DFT results

According to r²SCAN, Cu$_{2}$Mn$_{3}$Se$_{4}$ (P$\bar{4}$3m) has a formation energy of -0.63 eV/atom.